β-Si3N4 in P6_3/m, C at the Si position neighboring C at the Si position (C_Si–C_Si), spin magnetic moments of 1 and 0 μB in charge states -1 and -2, respectively, metastable in charge state -2 | DD-r2SCAN (remark: one charge is never the lowest (negative U)) | generalised configuration coordinate offset ΔQ between the -1 and -2 charge states 1.46 amu^½ Å | maximum atomic displacement between charge states -1 and -2 0.26 Å